Formula	Space group	Case	Functional	Remark	Heat of formation [eV atom⁻¹]
SnZn₆O₈	Fm3̄m	-	SevenNet-l3i5 (machine-learned potential)	-	-1.3
TiAu2Cu	P4/mmm	-	PET-OMat-S (machine-learned potential)	-	-0.3
MgBi4O8	P-1	-	HSE06	-	-1.2
TiWNb₂O₈	Cmmm	-	HSE06	doubtful: it includes the strain energy of another functional's geometry	-2.5
Pd₃Co₅	P3m1	-	MACE-MPA-0 (machine-learned potential)	-	0.1
Ni₂PtCo₂	I4/mmm	-	r²SCAN	-	0.0
In₂SeS	-	two-dimensional crystal	PET-OMAD-S (machine-learned potential)	-	-0.5
ScAsTe	Pnma	-	HSE06	-	-1.1
Cu₃VZr₂	R3̄m	-	LAK	doubtful: it includes the strain energy of another functional's geometry	0.0
CrMg₃N₄	Pmn2₁	-	PET-OMat-S (machine-learned potential)	-	-0.8
Fe2Co3Ni4	C2/m	-	r²SCAN	-	-0.1
Al₆NiCuRh₄	C2/m	-	PET-OMat-S (machine-learned potential)	-	-0.8
Ga₂SeTe₂	Cc	-	HSE06	-	-0.5
PbSnFe	Ima2	-	r²SCAN	-	0.2
Y₂Sc₂GeBiTe₂	P2/m	-	LDA	doubtful: it includes the strain energy of another functional's geometry	-1.1
Ga₄BaO₇	C2/c	-	SevenNet-l3i5 (machine-learned potential)	-	-2.1